formula & symmetry & theory & result \\
\hline
TiTa2Rh5 & No. 55 & r²SCAN & magnitude of the Ta quadrupole coupling constant 251 MHz; highest NQR transition frequency for Ta 53.7 MHz \\
AuV2O6 & No. 2 & r2SCAN+U shifted to the HSE06 gap & calculated blueshift of the absorption onset from the bandgap 0.08 eV; direct-transition absorption onset at α = 10 × 10⁴ cm⁻¹ 1.67 eV; linear absorption coefficient (direct transitions, 589 nm) 0.00 per μm; ideal solar conversion efficiency of a 0.5 micron thick PV cell without phonon-assisted absorption 20.3 % \\
CoAl4 & Cmmm & r²SCAN & small-sphere absorption in water over the 400–700 nm range 11 μm²/μm³; small-sphere absorption in water over the 700–1350 nm range 3.8 μm²/μm³ \\
Zr6Cu16Al7 & No. 225 & r²SCAN & L* value 80; CIELAB red-green coordinate a* -2; CIELAB yellow-blue coordinate b* 9; chroma (C*ab) 9 \\
Li2MgH4 & No. 55 & r2SCAN shifted to the HSE06 gap & long-wavelength limit of the optical refractive index n∞ 1.81; high-frequency dielectric constant 3.29; index of refraction at 589 nm 1.86; optical anisotropy Δn in the long-wavelength limit 0.044; Δn(589 nm) 0.050; Abbe coefficient 24 \\
Y2Cu2O5 & No. 12 & r2SCAN shifted to the HSE06 gap & direct-transition absorption onset at α = 1 × 10⁴ cm⁻¹ 3.46 eV; calculated blueshift of the absorption onset from the bandgap 0.34 eV; direct-transition absorption onset at α = 10 × 10⁴ cm⁻¹ 3.48 eV; linear absorption coefficient (direct transitions, 589 nm) 0.00 per μm; ideal solar conversion efficiency of a 0.5 micron thick PV cell without phonon-assisted absorption 1.3 % \\
Mg6AuSn & No. 123 & r²SCAN & real part ε1 of the complex permittivity for 633 nm light -19; imaginary part of the dielectric function at 633 nm 21 \\
Ce2CuMnS5 & No. 36 & r²SCAN & net magnetic moment μ 0.7 μB/atom \\
Zn2MnS3 & No. 9 & r²SCAN & stiffness coefficient c11 118 GPa; stiffness coefficient c12 54.9 GPa; stiffness coefficient c13 45.4 GPa; stiffness coefficient c22 118 GPa; stiffness coefficient c23 45.3 GPa; stiffness coefficient c33 123 GPa \\
K2TlSnCl5 & No. 36 & r2SCAN+rVV10 & zz component of the Tl electric-field-gradient tensor in its principal axis system 9.92 ×10²¹ V/m²; electric field gradient asymmetry η at the thallium nucleus 0.45; zz component of the Sn electric-field-gradient tensor in its principal axis system -9.97 ×10²¹ V/m²; electric field gradient asymmetry η at the tin nucleus 0.50 \\
Rb3HPo & No. 221 & r2SCAN+rVV10 shifted to the HSE06 gap & long-wavelength limit of the optical refractive index n∞ 2.03; high-frequency dielectric constant 4.12; index of refraction at 589 nm 2.19; Abbe coefficient 7.8; direct-transition absorption onset at α = 1 × 10⁴ cm⁻¹ 2.92 eV; calculated blueshift of the absorption onset from the bandgap 0.02 eV \\
MnHfTe4 & P2/m & r2SCAN+rVV10 & average Bader volume of Mn 12.7 Å3; average Bader volume of Hf 14.7 Å3; average Bader volume of Te 36.5 Å3 \\
Ru3ZnSi2 & P4/mmm & r²SCAN & Ru–Si nearest-neighbor distance 2.44 Å; Ru–Zn nearest-neighbor distance 2.65 Å \\
CoRhAl2 & No. 123 & r²SCAN & atomic volume 12 A^3/atom \\
Cs2CdPH & P21/m & r2SCAN+rVV10 & Cs 5p orbital occupancy per atom 6.0; barycentre of the filled part of the Cs 5p band referenced to the valence band edge Ev -9.21 eV; Cd 4d orbital occupancy per atom 10; barycentre of the filled part of the Cd 4d band referenced to the valence band edge Ev -8.27 eV; P 3p orbital occupancy per atom 4.7; barycentre of the filled part of the P 3p band referenced to the valence band edge Ev -0.71 eV \\
Ba5Mo2O10 & No. 9 & r2SCAN+U & stiffness coefficient c44 28.5 GPa; stiffness coefficient c55 28.2 GPa; stiffness coefficient c66 27.6 GPa; stiffness coefficient c15 9.0 GPa; stiffness coefficient c25 -0.1 GPa; stiffness coefficient c35 7.6 GPa \\